Computed values

Within r2SCAN, B2 AlIr is found to have a density of states within about 0.2 eV of the Fermi energy of 0.256 states/eV per atom and a ⟨v_F⟩ of 4.643 10⁵ m/s.
Within HSE06, HfIn₅Rh (space group P4/mmm) (under 2 GPa) is found to have a density of states within about 0.2 eV of the Fermi energy of 0.298 states/eV per atom.
HgZn2Te3 (space group Imm2) was studied in MN15, where its calculated band gap equals 2.24 eV.
Ca4Cu2S5O (space group C2/m) was studied in SevenNet-0 (machine-learned potential), where its enthalpy of formation equals -1.49 eV/atom.